r²SCAN+U run on Ni2WO4(O2) (#60) finished: net spin moment = 0.00 Bohr magnetons per atom